Formula, Symmetry, Method, Computed Eg [eV], expt.
InAl2P2As, P3m1, r2SCAN+D3(BJ)-ATM, 1.68, -
thortveitite-type In2Ge2O7, No. 12, HSE06@PBE, 3.44, band gap = 4.43 eV